DFT results

Formula  Space group  Theory  Result  measured
orthorhombic MgCd3Te4  No. 38  r²SCAN+rVV10  volumetric mass density 5.28 g/cc; E_hull (compound itself excluded from the hull) 2 meV per atom; cohesive energy of the solid 2.62 eV per atom  -
trigonal Tl2SrSb4Si4O20  No. 162  r²SCAN+rVV10  volumetric mass density 4.96 g/cc; E_hull (compound itself excluded from the hull) 29 meV per atom; cohesive energy of the solid 5.28 eV per atom  -
cubic SiC7  No. 215  r²SCAN  volumetric mass density 3.40 g/cc; E_hull (compound itself excluded from the hull) 592 meV per atom; cohesive energy of the solid 6.73 eV per atom  -
tetragonal LaAgOTe  No. 123  r²SCAN  volumetric mass density 7.12 g/cc; E_hull (compound itself excluded from the hull) 26 meV per atom; cohesive energy of the solid 5.06 eV per atom  -
tetragonal Ag2Be7Te8  No. 115  r²SCAN+rVV10  volumetric mass density 5.60 g/cc; E_hull (compound itself excluded from the hull) 54 meV per atom; cohesive energy of the solid 3.49 eV per atom  -
orthorhombic TaMn2B4  No. 71  r²SCAN  volumetric mass density 8.98 g/cc; E_hull (compound itself excluded from the hull) -13 meV per atom; cohesive energy of the solid 6.17 eV per atom; density of states at the Fermi level 0.24 per eV per atom  -
hexagonal Ba3Al2Ge3  No. 189  vdW-DF3-opt2  volumetric mass density 4.68 g/cc; E_hull (compound itself excluded from the hull) 46 meV per atom; density of states at the Fermi level 0.39 per eV per atom  -
KMgH3  Cmcm  r²SCAN  volumetric mass density 1.19 g/cc; E_hull (compound itself excluded from the hull) 94 meV per atom; cohesive energy of the solid 2.18 eV per atom  -
cubic Sc3O4  No. 221  r²SCAN  volumetric mass density 4.11 g/cc; E_hull (compound itself excluded from the hull) 210 meV per atom; cohesive energy of the solid 6.81 eV per atom; density of states at the Fermi level 0.19 per eV per atom  -
rhombohedral CaGe2As2  No. 166  r²SCAN+rVV10  volumetric mass density 5.02 g/cc; E_hull (compound itself excluded from the hull) 93 meV per atom; cohesive energy of the solid 3.78 eV per atom; density of states at the Fermi level 0.04 per eV per atom  -
rutile-type ZrO2  -  r²SCAN  volumetric mass density 5.30 g/cc; E_hull (compound itself excluded from the hull) 62 meV per atom; cohesive energy of the solid 7.47 eV per atom  ZrO2 (baddeleyite, P21/c): density 5.826 g/cm³; ZrO2 (phase not stated): cohesive energy 7.573 eV per atom (heats of formation)
hexagonal KNbTe2  No. 194  r²SCAN  volumetric mass density 5.65 g/cc; E_hull (compound itself excluded from the hull) 72 meV per atom; cohesive energy of the solid 3.73 eV per atom  -
monoclinic NaNO  No. 12  r²SCAN+rVV10  volumetric mass density 2.59 g/cc; E_hull (compound itself excluded from the hull) 81 meV per atom; cohesive energy of the solid 3.77 eV per atom  NaNO (phase not stated): density 2.466 g/cm³ (303 K)
tetragonal FeNi2Zn  No. 123  r²SCAN  volumetric mass density 8.68 g/cc; E_hull (compound itself excluded from the hull) 27 meV per atom; cohesive energy of the solid 4.00 eV per atom; density of states at the Fermi level 0.50 per eV per atom  -
tetragonal Sr6PbFe4O10Br4Cl2  No. 115  r²SCAN+U  volumetric mass density 4.80 g/cc; E_hull (compound itself excluded from the hull) 48 meV per atom  -
Ra2GeO4  Pnma  r²SCAN  volumetric mass density 7.71 g/cc; E_hull (compound itself excluded from the hull) -74 meV per atom; cohesive energy of the solid 5.22 eV per atom  -
orthorhombic LuScAl2O6  No. 31  r²SCAN  volumetric mass density 6.39 g/cc; E_hull (compound itself excluded from the hull) 29 meV per atom; cohesive energy of the solid 6.84 eV per atom  -
orthorhombic CdTi2O5  No. 63  r²SCAN  volumetric mass density 5.17 g/cc; E_hull (compound itself excluded from the hull) 14 meV per atom; cohesive energy of the solid 5.91 eV per atom  -
Rb2BaCu  P-3m1  LDA  volumetric mass density 3.02 g/cc; E_hull (compound itself excluded from the hull) 19 meV per atom; density of states at the Fermi level 0.76 per eV per atom  -
rhombohedral BaSrO2  No. 166  r²SCAN  volumetric mass density 5.57 g/cc; E_hull (compound itself excluded from the hull) 23 meV per atom; cohesive energy of the solid 5.22 eV per atom  -
triclinic La3Mo4O12  No. 1  r²SCAN+U  volumetric mass density 6.42 g/cc; E_hull (compound itself excluded from the hull) 53 meV per atom  -
orthorhombic Tl2MgTe2  No. 72  r²SCAN+rVV10  volumetric mass density 6.65 g/cc; E_hull (compound itself excluded from the hull) 49 meV per atom; cohesive energy of the solid 2.87 eV per atom  -
monoclinic Mn5Ti3GeO18  No. 8  r²SCAN  volumetric mass density 4.72 g/cc; E_hull (compound itself excluded from the hull) 40 meV per atom; cohesive energy of the solid 5.54 eV per atom  -
Rh3IrW2O12  Cmm2  r²SCAN+U  volumetric mass density 9.03 g/cc; E_hull (compound itself excluded from the hull) 33 meV per atom  -